ilmenite-type CuVO3 [R-3] by r2SCAN+U → volume 10.1 Å³ per atom